Computed values

## Ba2AgAs in Fm-3m, at T = 300 K
r2SCAN+rVV10 results
cubic forces at classical thermal displacements percent of harmonic: 24
four phonon percent of heat carrying phonons scattering: 13
tunnelling percent of conductivity: 8

## MgSeO3·2H2O in P21/c, electrons
r2SCAN + spin-orbit coupling results
Seebeck coefficient at 900 K (doping 1e+18 per cm³): -739 μV/K
Seebeck coefficient at 900 K (doping 1e+19 per cm³): -541 μV/K
Seebeck coefficient at 900 K (doping 1e+20 per cm³): -343 μV/K
Seebeck coefficient at 900 K (doping 1e+21 per cm³): -151 μV/K

## Cu2ZnSiSe3S in Cm
r²SCAN results
electron Frohlich coupling: 0.248
electron polaron binding: 7.9 meV
electron polaron mass: 0.16 m_e
hole Frohlich coupling: 0.522
hole polaron binding: 17 meV
hole polaron mass: 0.67 m_e

## ZnInAlTe2Se2 in P1, at T = 300 K
r2SCAN+rVV10 results
cubic forces at classical thermal displacements percent of harmonic: 19
four phonon percent of heat carrying phonons scattering: 8
tunnelling percent of conductivity: 1

## Bi3InSe6 in Cmc21
HSE results
electronic permittivity: 14.0
refractive index: 3.74
birefringence: 0.247
reflectance below the gap: 0.334
electronic polarisability: 55.3 Å³ per formula unit

## LaAg2BiO2S2 in P4mm
HSE results
electronic permittivity: 7.24
refractive index: 2.69
birefringence: 0.107
reflectance below the gap: 0.210
electronic polarisability: 23.7 Å³ per formula unit

## AgCd2InS4 in I-42m
r2SCAN+rVV10 results
rms displacement at 298 K (Ag, c): 0.188 Å
rms displacement at 298 K (Ag, perpendicular to c): 0.178 Å
rms displacement at 298 K (Cd, c): 0.143 Å
rms displacement at 298 K (Cd, perpendicular to c): 0.140 Å
rms displacement at 298 K (In, c): 0.116 Å
rms displacement at 298 K (In, perpendicular to c): 0.124 Å

## AgBi2SbO6 in R3
r²SCAN results
remark: signs depend on the cell's orientation
ions' part of the Pockels coefficient (r13): 7.20 pm/V
ions' part of the Pockels coefficient (r51): 5.34 pm/V
ions' part of the Pockels coefficient (r33): 5.61 pm/V
ions' part of the Pockels coefficient (r22): 3.91 pm/V
ions' part of the Pockels coefficient (r11): -2.53 pm/V
ions' part of the Pockels coefficient (r41): -2.44 pm/V

## NbVO4 in I41md, V 2p3/2 core-level photoemission
HSE results
binding energy from the valence band top: 511.27 eV

## Ba3Ga2N4 in Pnna, at T = 600 K
r²SCAN results
cubic forces at classical thermal displacements percent of harmonic: 25
four phonon percent of heat carrying phonons scattering: 11
tunnelling percent of conductivity: 39

## SrBiO3 in P21/c, at 300 K
r²SCAN results
cubic forces at classical thermal displacements percent of harmonic: 19
four phonon percent of heat carrying phonons scattering: 17
tunnelling percent of conductivity: 29

## Ag2NiRhF8 in P2/m, at 300 K
r2SCAN+U results
frequency below which heat is carried (50%): 48 cm-1
frequency below which heat is carried (90%): 231 cm-1